Simulation summary

DD-RSH-CAM predicts that Cu2GaAlS2Se2 [C2] has a calculated widest gap near the Fermi level of 2.739 eV and a calculated gap between filled and empty levels of 2.739 eV.
r²SCAN+D3(BJ)-ATM gives a neutral Ag vacancy (site 1 of 2) in AgH2SO5 [P-1] (36-atom cell) a net spin moment of the cell of 1 μB and a largest spin moment on one atom of 0.471 μB.
r²SCAN+SOC predicts that the (010) surface of Ta2MoN3 [Pmc21] (8.9 Å film) has a work function of 4.8 eV.
PET-OMat-S (machine-learned potential) predicts that a neutral cesium vacancy in Cs2N3Br [P4/mbm, #127] (24-atom cell, from the pure elements) has a formation energy of 2.7 eV.
LDA gives the (10-10) surface of AlCu2Ba [R-3m, #166] (7.4 Å film) a work function of 3.1 eV.
HSE06 predicts that the (0001) surface of CoAl3 [P63/mmc] (15.0 Å film) (remark: doubtful: it includes the strain energy of another functional's geometry) has a surface energy of 1.8 J/m2.
r2SCAN gives the (001) surface of Ag3Au4La2 [Fmmm, #69] (21.7 Å film) a work function of 3.7 eV.
vdW-DF predicts that a neutral Ag vacancy in KAgCl3 [C2/c] (30-atom cell, from the pure elements) (remark: doubtful: it includes the strain energy of another functional's geometry) has a formation energy of 2.3 eV.
PBEsol gives a platinum-for-copper substitution in CuAu-type copper indium sulfide (1 in 8) a substitution energy of 1.4 eV.
HSE06 predicts that an iron-for-nickel substitution in BaH2Ni3V2O10 [R-3m, #166] (1 in 6) (remark: not the ground state) has a calculated widest gap near the Fermi level of 2.314 eV, a calculated gap between filled and empty levels of 2.314 eV, a net spin moment of the cell of 14 μB and a largest spin moment on one atom of 3.495 μB.
MACE-MPA-0 (machine-learned potential) gives a neutral gold vacancy in Zn6Au3Ca2 [P31m, #157] (33-atom cell, from the pure elements) a formation energy of 1.3 eV.
HSE06 predicts that the (110) surface of Ag4SbSe4 [C2/m, #12] (7.4 Å film) (remark: doubtful: it includes the strain energy of another functional's geometry) has a surface energy of 0.2 J/m2.
HISS predicts that a slab model of the (11-20) surface of Ga4BP4Sb (about 8 Å thick (on the ordered crystal's own axes), with N for the outermost P) has an electron affinity of 3.9 eV.
PBEsol predicts that In3Sn [I4/mmm] has a volume of 26 Å³/atom.
PBEsol gives the (11-20) surface of MgScIr2Ga2 [P-3m1] (6.5 Å film) a surface energy of 1.7 J/m2.
rev-vdW-DF2 predicts that neutral interstitial nitrogen in RhPdSrGe2 [P4/nmm, #129] (30-atom cell, from the pure elements) (remark: doubtful: it includes the strain energy of another functional's geometry) has a formation energy of 0.7 eV.